Calculated properties

formula; symmetry; case; theory; remark; result
clean TiN(100) surface; -; "MoOF4 adsorbed on a full inhibitor layer of bis(dimethylamino)dimethylsilane (bound by SiMe2(NMe2)2 → SiC4H12N* + C2H6N*; 1.1 per nm²), less one molecule per cell,, 1.78 nm² supercell, gas pressure 10 Pa"; transition-state theory on r²SCAN+rVV10; "not checked against measurements; its electronic state is in doubt; with estimated vibrations"; log10 of the equilibrium fractional coverage by the intact molecule, ignoring reactions (400 °C) 0.0
the reaction Mo(NH3)Br4* → MoBr4* + NH3* on Mo/N-terminated β-Mo2N(001); -; -; r²SCAN+rVV10//rev-vdW-DF2; "the same calculation in rev-vdW-DF2 missed its lab check; may include the slab's own magnetism; no saddle was found on the path"; energy of the proposed path's top above the adsorbed reactant 1.25 eV
tetragonal Al3Ru2; I4/mmm, no. 139; interstitial oxygen (O_i) diffusion, fastest direction, in the (001) plane, at 1 bar O2, assuming a dilute solution and no compound formation; RPBE + harmonic transition-state theory on rescaled r²SCAN geometries and vibrations; "not checked against measurements; beyond the dilute limit, so only a formal value"; "log10 of the permeability in atoms/(m s) (100 °C) 22.3; log10 of the permeability in atoms/(m s) (400 °C) 20.3; log10 of the permeability in atoms/(m s) (800 °C) 19.5"
amorphous HfO2 substrate with 6.7 OH sites per square nanometer bearing the surface-bound MoOCl3 and Cl fragments of a dissociated MoOCl4 molecule; -; reaction MoOCl3* + H2 → MoHCl3(OH)* (with further changes of bonds), 1.19 nm² surface unit cell; rev-vdW-DF2//r²SCAN+rVV10; "not checked against measurements; one patch of a glass that a learned potential made; other bonds change too; the precursor's own reaction is doubtful; the reference surface relaxed to a lower form"; "activation barrier (from the adsorbed state) 1.79 eV; transition-state energy (relative to the separated reactants) 1.76 eV; reaction energy (from the separated reactants to the adsorbed products, with the surface annealed) 0.22 eV"
clean W(110); -; "reaction nPrCOOH → C4H7O* + O* + H* (in which further bonds part too; nPrCOOH = butanoic acid), 1.13 nm² surface unit cell"; r²SCAN+rVV10; "not checked against measurements; other bonds change too"; reaction energy (from the separated reactants to the adsorbed products, with the surface annealed) -5.19 eV
gaseous InMe2(nBu); -; name: butyldimethylindium; ωB97X-D3(BJ); -; "Hirshfeld charge on the In atom 0.57 e; Hirshfeld charge on each methyl ligand -0.20 e; Hirshfeld charge on the butyl ligand -0.16 e"
amorphous In-Zn oxide (In:Zn = 1:3); -; "O atom (bonded to 2 In and 2 Zn; 2.88 Å from the defect) at an O vacancy holding one H (charge +1; as H on metal; the missing O was bonded to 2 In and 2 Zn; nearest metals Zn at 1.8 Å, In at 2.2 Å, In at 2.4 Å, Zn at 2.6 Å and Zn at 3.0 Å)"; HSE06 on r²SCAN geometries; "such values missed their lab check; a learned potential made the glass"; quadrupole coupling C_Q of ¹⁷O 2.51 MHz
amorphous In-Ga oxide (In:Ga = 2:1); -; defect-free, quenched sample 2; HSE06 ΔSCF on r²SCAN geometries; "such values missed their lab check; a learned potential made the glass"; "change in the mean binding-energy difference O 1s less In 3d (relative to crystalline In2O3) -0.03 eV; change in the mean binding-energy difference O 1s less Ga 2p (relative to crystalline β-Ga2O3) -0.39 eV"
gas-phase reaction GeH3Br → GeH2Br + H; -; -; a collision-limit estimate on CCSD(T)//PBE0-D3(BJ); not checked against measurements; "log10 of an upper bound on the high-pressure rate constant in s⁻¹ (200 °C) -21.3; log10 of an upper bound on the high-pressure rate constant in s⁻¹ (300 °C) -14.5; log10 of an upper bound on the high-pressure rate constant in s⁻¹ (400 °C) -9.8"
oxidation of the Ga–P bond in the GaP cluster model GaCl2(H2O)-PH2 by H2O2 in aqueous solution; -; 3 additional explicit water molecules, 1 M etchant, stepwise oxidation, alternative to the lowest pathway found; PBE0-D3(BJ)/SMD//B3LYP-D4; "this method missed its lab check; the metal has fewer neighbors than in many solids, so may react far more easily than its film; the metal may hold too few waters; ωB97M-V's barriers on metals are below measured ones"; Gibbs energy barrier at 25 °C (largest rise from the reactants or any minimum reached first) 82.5 kJ/mol
wurtzite Al0.67Sc0.33N with Y on 8.33% of the cation sites; -; stress-free, one quasi-random Al28Sc16Y4N48 cell, lowest unconstrained path found for polarization reversal in 48 formula units; HSE06 on r²SCAN+rVV10 geometries; -; calculated band gap (at the transition state) 3.4 eV
m-phase Hf0.5Zr0.5O2 (P21/c) with a cerium content of 6.25% of all cations; -; Hf15Zr15Ce2O64 SQS supercell, one configuration, matched to the polar phase's (001) plane at 0% biaxial strain, own lowest-energy orientation; DFT (PBEsol); not checked against measurements; "mean static permittivity (at fixed strain) 20.3; static permittivity normal to the film (at fixed strain, with its long axis along the film's normal and its twofold axis in the film's plane) 17.1; mean optical permittivity 5.30; lowest principal static permittivity (at fixed strain) 16.8; middle principal static permittivity (at fixed strain) 21.5; highest principal static permittivity (at fixed strain) 22.6"
tetragonal CdPt5P; P4/mmm, no. 123; structure optimized with r2SCAN; LAK + Boltzmann transport with a constant relaxation time; "the same calculation in r2SCAN missed its lab check on Hall coefficients for a constant mean free path; a component's sign depends on the scattering that is assumed"; "ordinary weak-field Hall coefficient at 295 K (negative if electron-like) (field along a) 2.59 ×10⁻¹⁰ m³/C; ordinary weak-field Hall coefficient at 295 K (negative if electron-like) (field along c) 0.109 ×10⁻¹⁰ m³/C; ordinary weak-field Hall coefficient at 295 K (negative if electron-like) (averaged over directions) 1.76 ×10⁻¹⁰ m³/C"
face-centred cubic Cu(111) contact with a 2-atomic-layer hexagonal close-packed Ru(0001) interlayer; -; layers given from bottom to top, coincidence supercell of 13:12:13 surface cells, strain ≤ 1.8%, close-packed directions rotated by 16° then 16° from one crystal to the next, both leads in the same orientation; DFT (PBEsol); "the same calculation in r2SCAN missed its lab check; an idealized interface"; work of adhesion (between the Ru and the upper Cu) 3.57 J/m²
amorphous InGaZnO4 with a low mass density of 5.53 g cm⁻³; -; "O atom (bonded to 1 In, 1 Ga and 2 Zn; 2.68 Å from the defect) at interstitial H (charge -1; as H on metal; nearest metals Zn at 1.6 Å, In at 2.0 Å, Zn at 3.2 Å, Zn at 3.3 Å and In at 3.7 Å)"; DFT (r2SCAN); "such values missed their lab check; a learned potential made the glass; usually not the lowest form at this charge; the sign means little, as η is near 1"; "quadrupole coupling C_Q of ¹⁷O -2.82 MHz; field-gradient asymmetry η 0.97"
gas-phase reaction V(iBu)Cl3 → VCl3 + iBu; -; -; ωB97M-V//PBE0-D3(BJ); unsure, as CCSD(T) disagrees; "bond dissociation enthalpy at 298 K 164.4 kJ/mol; Gibbs energy of reaction at 298 K and 1 bar 105 kJ/mol; Gibbs energy of reaction at 500 K and 1 bar 64 kJ/mol; Gibbs energy of reaction at 700 K and 1 bar 23 kJ/mol"
isolated slab with 8 metal-atom layers built from bulk ferroelectric Pca21 ZrO2 in the (101) orientation; -; polar axis along c, each face with 3 extra O in peroxide form per 37 Å² surface cell; r²SCAN+rVV10; not checked against measurements; "mean bond length in cation layer 1 (counted from the polarization's positive face) 2.151 Å; mean bond length in cation layer 2 (counted from the polarization's positive face) 2.150 Å; mean bond length in cation layer 3 (counted from the polarization's positive face) 2.134 Å; mean bond length in cation layer 4 (counted from the polarization's positive face) 2.120 Å; mean bond length in cation layer 5 (counted from the polarization's positive face) 2.132 Å; mean bond length in cation layer 6 (counted from the polarization's positive face) 2.156 Å"
conversion of adsorbed Al(C2H5)2 and adsorbed CoCl2 into adsorbed Al(C2H5)2Cl and adsorbed CoCl on Al/Co-terminated CoAl(110); -; -; RPBE//rev-vdW-DF2; "this method puts whole depositions too far uphill; the program warned about an electronic state"; reaction energy (each species adsorbed separately) -0.54 eV
gaseous Ru(PhEt)(C4H6); -; name: (butadiene)(ethylbenzene)ruthenium; ωB97M-V//ωB97X-D3(BJ); -; change in the cation's energy on relaxing from the neutral's geometry -0.61 eV
rhombohedral Pb2ZrTiO6 (PZT 50/50); R3m, no. 160; hydrogen replacing oxygen (H_O), at the 9b lattice site, whose 1 titanium and 1 zirconium neighbours lie at a mean distance of 2.05 Å, chemical potentials fixed at their elemental values; r²SCAN with HSE06 band edges; not checked against measurements; "formation energy with Fermi level in mid gap 3.54 eV; most stable charge with Fermi level in mid gap 1 e"
GaN (gallium nitride); -; ruthenium replacing gallium (Ru_Ga), most stable geometry for each charge state; hybrid DFT (HSE06); "the spin is unsure; not checked against measurements"; "lowest principal value of the elastic dipole (positive if it expands the crystal) (charge -1, Fermi level at the valence band top) 7.0 eV; middle principal value of the elastic dipole (positive if it expands the crystal) (charge -1, Fermi level at the valence band top) 8.4 eV; highest principal value of the elastic dipole (positive if it expands the crystal) (charge -1, Fermi level at the valence band top) 11.0 eV"
Ir(CH2CHCH2)(CO)2 + NH3 → IrH(CH2CHCH2)(NH2)(CO)2 (gas phase, oxidative addition); -; -; r²SCAN-D4//ωB97X-D3(BJ); "the same calculation in ωB97M-V missed its lab check on transition metals' reaction enthalpies; a species has a lower, rearranged form"; reaction enthalpy at 298 K 36.4 kJ/mol
β-gallium oxide; -; nickel replacing gallium (Ni_Ga), charge -1, spin 1, on the Ga site with 6 O at a mean 2.00 Å, about Cs symmetry, nucleus: Ni with 6 O at 2.01 to 2.14 Å, part of the defect and with the most spin; DD-PBE0 on HSE06 geometries; "transition-metal guests' couplings missed their lab check; the orbital term is left out, and may be large"; axial ⁶¹Ni hyperfine coupling b (A∥ = a + 2b) 3.95 MHz
amorphous Al2O3 between W(110) electrodes with 6.2 more O per nm²; -; "Al atom (bonded to 3 O at 1.76 to 1.79 Å and 1 W at 2.81 Å; 3.3 Å from the defect's centre; 2.6 Å into the amorphous Al2O3 from the electrode's outer plane) at Cl on O's site (1.8 Å into the amorphous Al2O3 from the electrode's outer plane) in a stack"; LAK ΔSCF on r²SCAN geometries; "atoms' shifts narrowly missed their lab check; one small model of the interface; the stack has a lower, rebuilt form; includes a wider rearrangement of the stack; atoms move off their sites; the oxide's binding energies are probably too high"; core-level Al 2p binding energy (from the Fermi level, calibrated to one measured line) 73.48 eV
pristine Cu2O(111); -; ordered monolayer of the amine C18H39N (R-NH2 → RNH2*, R = octadecyl), molecular coverage 4.84 nm⁻², 3 per periodic cell; optB88-vdW on rev-vdW-DF2 geometries; "not checked against measurements; a non-stoichiometric surface may be more stable; not every molecule is bonded to the surface; includes a rearrangement of the surface"; reaction energy per molecule (from the uncoated surface and the gas, negative if favourable) -3.37 eV
titanium–iron neutral-atom pair in isolation; -; lowest potential curve found, separated-atom asymptote set to zero; scalar-relativistic CCSD(T); "not checked against measurements; less sure, as one determinant describes the pair poorly"; "interaction energy (1.3 Å apart) 5.025 eV; interaction energy (1.4 Å apart) 1.155 eV; interaction energy (1.5 Å apart) -0.486 eV"
tetragonal P42/nmc ZrO2 with Ca substituting 3.12% of the cation sites and charge-compensating vacancies on 1.56% of the O sites; -; Zr31CaO63 SQS supercell, one configuration, matched to the polar phase's (111) plane at 0% biaxial strain, own lowest-energy orientation; DFT (PBEsol); not checked against measurements; mean optical permittivity 5.50
gas-phase reaction [MoF4]2 → 2 MoF4; -; -; a collision-limit estimate on PBE0-D3(BJ); "not checked against measurements; a ground state's spin is unsure"; "log10 of an upper bound on the high-pressure rate constant in s⁻¹ (200 °C) 8.8; log10 of an upper bound on the high-pressure rate constant in s⁻¹ (300 °C) 10.5; log10 of an upper bound on the high-pressure rate constant in s⁻¹ (400 °C) 11.6"
bare Ru(0001) as against amorphous HfO2 with 6.7 × 10¹⁴ OH/cm²; -; "initial uptake of tetrakis(dimethylamido)hafnium after the inhibitor diethyl sulfide (100 Pa; a full layer wherever it stays), precursor pressure at the surface 10 Pa"; transition-state theory on optB88-vdW//r²SCAN+rVV10 (no better than guessing on published processes); "r2SCAN+rVV10 missed its lab check on sticking probabilities; first steps on ideal surfaces, not a film's selectivity; one patch of a glass that a learned potential made; this approach missed its lab check on selectivity; uptake on Ru(0001) is rough"; "log10 of the uptake rate on Ru(0001) over that on HfO2 (150 °C) -12.1; log10 of the uptake rate on Ru(0001) over that on HfO2 (250 °C) -11.8; log10 of the uptake rate on Ru(0001) over that on HfO2 (350 °C) -11.6"
3-layer stack of WSi2N4 in AbBcBbA CaAbAaC AbBcBbA stacking; -; stacking order: bottom → top, anions: uppercase; optB86b-vdW; not checked against measurements; "lattice constant (fixed at the lone layer's) 2.908 Å; interlayer binding energy (per interface) 27.48 meV/Å²; electrostatic potential step (vacuum above minus below) 0.0 mV; out-of-plane 2D polarization (positive upward) 0.000 pC/m"
the reaction SiI4* → SiI3* + I* on Co/Si-terminated CoSi(100); -; -; optB88-vdW//rev-vdW-DF2; "not checked against measurements; an adsorbate has partly split"; reaction energy (each species adsorbed separately) -0.09 eV
clean Ru(0001); -; "bis(ethylcyclopentadienyl)ruthenium adsorbed on a full inhibitor layer of pentanenitrile (bound by BuCN → C5H8N* + ½ H2; 2.5 per nm²), less one molecule per cell,, 1.57 nm² surface unit cell"; rev-vdW-DF2//r²SCAN+rVV10; not checked against measurements; molecular adsorption energy (negative if bound) -0.76 eV